Calculated properties

[DFT-HSE06] Hg5S2Te3 (I-4m2): computed band-gap energy = 0.0 eV